Simulation summary

FeAs2 (Pnnm), +3% uniaxial strain along [100]; PBEsol; distance from arsenic to the furthest atom in its first coordination sphere 2.546 Å; mean lateral strain ε_lat -0.752 %